Simulation summary

- clean InAs(110), surface In atom (bonded to 3 As, and to C of the adsorbate; 0.1 Å below the adsorbate-free surface's top heavy atom) beside the adsorbed product of the step InMe3 → InMe2* + Me*, 0.64 nm⁻² coverage: r2SCAN+rVV10 (remark: the product may have lower forms) minimum In–As bond length 2.64 Å, maximum In–As bond length 2.76 Å, r(In_surf–C_ads) 2.17 Å